First-principles data

According to r2SCAN, the neutral point defect V_Pb (site 2 of 2) in Pb4GeTe5 (C2/m) (30-atom cell, μ_i = μ_i(pure element)) has a defect formation energy of 1.88 eV.
At the PET-MAD-S 1.6 (machine-learned potential) level, In substituting for Sn (7-fold site) in Pt3Sn2 (Cmcm) (1 in 12) shows a ΔE_sub of 0.10 eV.
At the PBEsol level, a La2AuGe(110) slab (Fm-3m) (5.3 Å thick) shows a WF of 2.80 eV.
According to r2SCAN, a neutral Mg vacancy (site 2 of 3) in Mg3Cd5Te8 (Pm) (32-atom cell, from the pure elements) (remark: doubtful: a missing or small moment may come from starting with too little spin, or none) has a defect formation energy of 4.06 eV.